Simulation summary

formula  symmetry  functional  volume per atom [Å³/atom]
La5CoAu2  Pbam  DFT-PBEsol  27.6
Y3BiC6N12  R3  MACE-MPA-0 (machine-learned potential)  16.6
HgGeO3  R-3c  DFT (r2SCAN)  10.7
Al2Mo3W2  R-3m  hybrid DFT (HSE06)  15.5
YAsO  Imm2  DFT (r2SCAN)  18.4
LaMoN2  P4/mmm  hybrid DFT (HSE06)  14.2
Cs2KIrF6  Fm-3m  hybrid DFT (HSE06)  19.3
MoSnS4  Pmmn  rev-vdW-DF2  20.5
HfTaNbWC4  Cm  PET-OMat-S (machine-learned potential)  11.4
ZrSnGeSiO8  Pm  DFT (r2SCAN)  10.5
Sc2BiSe  R3m  PET-OMAD-S (machine-learned potential)  22.7
ordered In0.25Ga0.75As0.25Sb0.75  Cm  DFT-PBEsol  22.7